DFT results

Experiment gives In0.5Al0.5N (alloy, wurtzite, P63mc) an optical gap of 2.56 eV (film, sputtered on sapphire, degenerate n-type 10^20-10^21 cm-3, Burstein-Moss shifted). ordered In₀.₅Al₀.₅N (R3̄m) (P = 12 GPa) was studied in HSE06 hybrid DFT, where its calculated bandgap equals 3.61 eV.
V₂ZrS₅Te (P3m1) was studied in HSE06+D3(BJ), where its calculated bandgap equals 0.00 eV.
Cd4Hg2S4TeSe (P1) (+4.5% biaxial strain in the (001) plane, other dimensions held) was studied in r2SCAN meta-GGA, where its calculated bandgap equals 0.43 eV.
TiSnPtS₆ (R3) (+2.4% (0001) biaxial strain) was studied in HSEsol+SOC, where its calculated bandgap equals 1.00 eV.